Relaxed structures from a DFT study of the aqueous equilibrium [RuI(H2O)5]²⁺ + I⁻ ⇌ [RuI2(H2O)4]⁺ + H2O

They can include metastable forms and fragments. Learned potentials proposed many of the starting structures.

A dissolved species (8 H, 2 I, 4 O and 1 Ru atoms, charge +1, doublet), relaxed in B3LYP-D4 in a continuum of water:
15
pbc="F F F"
Ru 0.076 -0.026 0.073
I -0.121 -2.651 -0.735
I 0.276 2.597 0.887
O -1.956 0.124 0.098
O 2.113 -0.189 0.098
O 0.149 0.577 -1.875
O 0.054 -0.643 2.021
H -2.363 1.005 0.015
H 2.531 -0.884 -0.441
H -0.118 1.49 -2.087
H -0.219 -0.01 2.709
H -2.479 -0.5 -0.437
H 2.645 0.622 0.002
H -0.356 -1.502 2.227
H -0.232 -0.008 -2.555

A dissolved species (8 H, 2 I, 4 O and 1 Ru atoms, charge +1, doublet), relaxed in B3LYP-D4 in a continuum of water:
15
pbc="F F F"
Ru 0.01 -0.074 0.019
I 2.676 0.312 0.588
I -2.654 -0.465 -0.551
O -0.183 1.9 -0.457
O 0.204 -2.052 0.493
O -0.461 0.299 1.97
O 0.488 -0.501 -1.92
H -1.076 2.287 -0.491
H 0.408 2.549 -0.035
H 1.099 -2.439 0.506
H -0.391 -2.695 0.068
H -1.369 0.58 2.185
H 0.151 0.833 2.508
H 1.304 -0.114 -2.286
H -0.208 -0.42 -2.597

A dissolved species (8 H, 2 I, 4 O and 1 Ru atoms, charge +1, doublet), relaxed in B3LYP-D4 in a continuum of water:
15
pbc="F F F"
Ru -0.063 -0.414 -0.145
I 1.365 -2.709 -0.272
I -2.215 -1.478 -1.279
O -1.066 1.501 -0.037
O 1.59 0.529 0.799
O -0.687 -0.878 1.755
O 0.718 0.23 -1.927
H -0.846 1.999 0.77
H -0.728 -1.81 2.033
H 2.443 0.063 0.739
H 1.033 -0.419 -2.582
H 1.756 1.448 0.521
H -2.038 1.456 -0.057
H 0.227 0.92 -2.408
H -1.489 -0.437 2.087

A dissolved species with 12 outer waters (32 H, 2 I, 16 O and 1 Ru atoms, charge +1, doublet), relaxed in B3LYP-D4 in a continuum of water:
51
pbc="F F F"
Ru 0.42 -0.654 -1.12
I 3.185 -0.554 -1.015
I -2.348 -0.757 -1.375
O 0.347 1.36 -1.152
O 0.517 -2.685 -1.153
O 0.282 -0.65 0.932
O 0.563 -0.66 -3.171
H -0.509 1.863 -1.044
H 1.108 1.949 -0.855
H 1.271 -3.139 -0.674
H -0.31 -3.242 -1
H -0.577 -0.32 1.316
H 1.018 -0.157 1.433
H 1.473 -0.544 -3.496
H -0.02 0.014 -3.673
O 1.24 3.168 2.18
H 1.48 3.829 2.846
H 0.251 3.175 2.119
O 0.757 -3.061 2.319
H 1.046 -2.817 3.211
H 0.547 -2.215 1.864
O -1.303 -4.821 1.896
H -2.07 -4.577 2.437
H -0.595 -4.181 2.147
O 2.214 3.01 -0.366
H 3.063 2.542 -0.324
H 1.953 3.159 0.575
O -1.818 2.867 -0.866
H -1.763 3.044 0.107
H -2.615 2.326 -0.987
O 2.349 -3.954 0.282
H 1.928 -3.705 1.139
H 3.182 -3.457 0.257
O -1.571 -4.223 -0.743
H -2.34 -3.638 -0.843
H -1.545 -4.453 0.224
O -0.874 3.552 -3.424
H 0.033 3.889 -3.357
H -1.177 3.459 -2.496
O 2.101 0.581 2.303
H 1.84 1.536 2.318
H 2.923 0.55 1.786
O -1.458 3 1.827
H -2.037 3.538 2.389
H -1.704 2.06 2.006
O -1.982 0.304 2.005
H -2.688 0.067 1.376
H -2.239 -0.103 2.849
O -0.876 1.03 -4.477
H -1.805 0.753 -4.448
H -0.867 1.942 -4.083
